DFT results

crystal  space group  method  result  measured
monoclinic BaLi2GeTeS3  Cm, No. 8  r2SCAN+rVV10  energy offset between the first and second valence bands 0.42 eV  -
FrCaH3  Pm-3m  DFT (r2SCAN)  heat of formation -0.5 eV/atom  -
monoclinic Au2Pd2Nb  C2/m, No. 12  DFT (r2SCAN)  NN Nb–Pd separation 2.77 Å; smallest gold–gold separation d_min 2.81 Å  -
orthorhombic AlNaK2P2  Ibam, No. 72  r2SCAN+rVV10  shear modulus G 18.8 GPa; modulus of elasticity 46.5 GPa; negative ratio of transverse to axial strain 0.24; calculated density 2.13 g cm⁻³; bulk modulus B 29.5 GPa; universal elastic anisotropy (AU) 0.59  AlNaK2P2 (phase not stated): density 2.1 g/cm³ (orthorhombic, X-ray density)
orthorhombic GaAg3Ca4  Pmm2, No. 25  DFT (r2SCAN)  K0 38 GPa  -
monoclinic C9H16BNS  Cc, No. 9  r2SCAN+rVV10 shifted to the HSE06 gap  long-wavelength limit of the optical refractive index n∞ 1.72; electronic part of the relative permittivity (εel) 2.97; n at 589 nm 1.76; optical birefringence (λ → ∞) 0.138; birefringence at 589 nm 0.162; Abbe number 24  -
Y5Ru3Ga2  I213  DFT (r2SCAN)  lightness (L*) 77; a* 0.00; CIELAB b* -2; chroma C* 2  -
NdMgCu4  F-43m  DFT (r2SCAN)  EFG tensor eigenvalue Vzz for Nd 0.00 ×10²¹ V/m²; EFG tensor eigenvalue Vzz for Mg 0.00 ×10²¹ V/m²; EFG tensor eigenvalue Vzz for Cu -4.19 ×10²¹ V/m²; quadrupole asymmetry parameter for copper 0.00; abs(CQ) for Cu 22.3 MHz; highest pure quadrupole resonance frequency of copper 11.1 MHz  -